Simulation summary

r2SCAN-D4/SMD//B3LYP-D4 gives the aq. reaction producing SiF(SiH₃)₂(OSiH₃) + H₂SO₄ from SiF(SiH₃)₃ + S(O)₂(OH)(OOH) (solutes in molecular (undissociated) form, 1 M in pure water, implicit solvation only) (remark: checked against only a few measurements) a reaction Gibbs energy Δ_rG at 25 °C of -519.3 kJ/mol.

PBE0-D3(BJ)/SMD//B3LYP-D4 gives the aqueous reaction HCl + Ga(OH)2(NHGaF2(H2O))(H2O) → Ga(OH)2(NH2)(H2O) + GaF2Cl(H2O) (undissociated molecules at 1 mol/L in pure water, no explicit solvent) (remark: checked against only a few measurements) a reaction Gibbs energy Δ_rG at 25 °C of -58.6 kJ/mol.

r2SCAN-D4/SMD//B3LYP-D4 gives the reaction in water with reactants H₃PO₄ and Cd(OH)(SH)(H₂O)₂ and products P(O)(OH)₂(OCd(OH)(H₂O)₂) and H₂S (solutes in molecular (undissociated) form, 1 M in pure water, implicit solvation only) (remark: checked against only a few measurements) a reaction Gibbs energy Δ_rG at 25 °C of -7.9 kJ/mol.

r2SCAN-D4/SMD//B3LYP-D4 gives the aq. reaction producing CdBr(OH)(H₂O)₂ + SeH₂ from HBr + Cd(OH)(SeH)(H₂O)₂ (solutes in molecular (undissociated) form, 1 M in pure water, implicit solvation only) (remark: checked against only a few measurements) a reaction Gibbs energy Δ_rG at 25 °C of -45.4 kJ/mol.

PBE0-D3(BJ)/SMD//B3LYP-D4 predicts that the aqueous-phase reaction H₂O + B(NH₂)₂(NHB(NH₂)₂) → B(NH₂)₃ + B(OH)(NH₂)₂ (solutes in molecular (undissociated) form, 1 M in pure water, implicit solvation only) (remark: checked against only a few measurements) has a reaction Gibbs energy Δ_rG at 25 °C of -45.0 kJ/mol.